DFT results

- Sn3S4Se2 (Cm): r2SCAN+D3(BJ) E$_{form}$ -0.54 eV atom⁻¹
- monoclinic La$_{2}$Ga$_{2}$TeSe$_{3}$ (Pm, No. 6): PET-OMAD-S (machine-learned potential) E$_{form}$ -1.27 eV atom⁻¹
- tetragonal MnAu$_{4}$ (I4/m, No. 87): HSE06 hybrid DFT E$_{form}$ -0.24 eV atom⁻¹
- monoclinic Rb$_{2}$YScS$_{4}$ (P2/m, No. 10): DFT (PBEsol) E$_{form}$ -1.85 eV atom⁻¹
- hexagonal TaVCN (P6$_{3}$mc, No. 186): r2SCAN+SOC E$_{form}$ -0.93 eV atom⁻¹
- tetragonal indium monoxide (I4/mmm, No. 139): RPA@r2SCAN E$_{form}$ -1.53 eV atom⁻¹
- tetragonal AuInSb (P4/nmm, No. 129): rSCAN E$_{form}$ -0.08 eV atom⁻¹
- NbMoAs2 (Imm2): r2SCAN-L E$_{form}$ -0.45 eV atom⁻¹
- rhombohedral ScZn$_{3}$InO$_{6}$ (R3m, No. 160): r2SCAN meta-GGA E$_{form}$ -2.08 eV atom⁻¹
- tetragonal HfZrRu$_{2}$Sn$_{2}$ (P-4m2, No. 115): WC (remark: doubtful: it includes the strain energy of another functional's geometry) E$_{form}$ -0.34 eV atom⁻¹
- rhombohedral CdSnSSe (R-3m, No. 166): DFT-LDA (remark: doubtful: it includes the strain energy of another functional's geometry) E$_{form}$ -0.45 eV atom⁻¹
- RuAl3 (P42/mnm): r2SCAN+D3(BJ)-ATM E$_{form}$ -0.50 eV atom⁻¹
- Cd6Se2TeS3 (P1): DFT-LDA (remark: doubtful: it includes the strain energy of another functional's geometry) E$_{form}$ -0.56 eV atom⁻¹
- rhombohedral Ga$_{3}$AlP$_{2}$As$_{2}$ (R3m, No. 160): PET-MAD-S 1.6 (machine-learned potential) E$_{form}$ -0.52 eV atom⁻¹
- Ge2SSe2Te (Cm): BEEF-vdW (remark: doubtful: it relaxed to a cell whose proportions differ from the given one's by over 8%) E$_{form}$ -0.21 eV atom⁻¹
- cubic ScAu$_{4}$Sn (F-43m, No. 216): DFT (PBEsol) E$_{form}$ -0.29 eV atom⁻¹